Computed values

the cleavage of CH2CNCH2* into CH2NCCH* and H* on Al/Cu-terminated η2-CuAl(001) (setting with b shortest and a longest) was studied in harmonic transition-state theory on optB88-vdW//rev-vdW-DF2 (remark: the same calculation in rev-vdW-DF2 missed its lab check on barriers), where its log10 k_fwd (s⁻¹) at 200 °C equals -2.5, its log10 k_fwd (s⁻¹) at 300 °C equals 0.4, its log10 k_fwd (s⁻¹) at 400 °C equals 2.5 and its log10 of the reverse rate constant in s⁻¹ at 300 °C, per site at unit coverages equals 1.1.
Within harmonic transition-state theory on r2SCAN+rVV10//rev-vdW-DF2, bond scission in TaF5* yielding TaF4* + F* on Si-terminated TaSi2(10-12) after adsorption of an additional 15.7 Si atoms nm⁻² (surface cell area 1.53 nm²) (remark: the same calculation in rev-vdW-DF2 missed its lab check on clean surfaces' barriers; the surface itself rearranges; the layer rearranges into a lower form than its reference; an adsorbed state may be short-lived; the layer has a lower arrangement that the search missed; the layer is metastable) is found to have a log10 k_fwd (s⁻¹) at 200 °C of 11.1, a log10 k_fwd (s⁻¹) at 300 °C of 11.3 and a log10 k_fwd (s⁻¹) at 400 °C of 11.5.
Within harmonic transition-state theory on optB88-vdW//rev-vdW-DF2, the elementary step PtI2* + * → PtI* + I* on Pt(111) (remark: the same calculation in rev-vdW-DF2 missed its lab check on barriers) is found to have a log10 k_fwd (s⁻¹) at 200 °C of 9.2, a log10 k_fwd (s⁻¹) at 300 °C of 9.7, a log10 k_fwd (s⁻¹) at 400 °C of 10.1 and a log10 of the reverse rate constant in s⁻¹ at 300 °C, per site at unit coverages of 10.4.
Within harmonic transition-state theory on optB88-vdW//rev-vdW-DF2, SiH2I2* → SiH2I* + I* on Cl-precovered, Si-terminated NiSi2(111) (8.7 Cl/nm²) (surface cell area 1.15 nm²) (remark: the same calculation in rev-vdW-DF2 missed its lab check on clean surfaces' barriers; the surface itself rearranges; the barrier may be too high, as the path starts above the reactants' lowest state; the layer rearranges into a higher form than its reference, and a lower one may exist) is found to have a log10 k_fwd (s⁻¹) at 200 °C of -15.0, a log10 k_fwd (s⁻¹) at 300 °C of -10.4 and a log10 k_fwd (s⁻¹) at 400 °C of -7.1.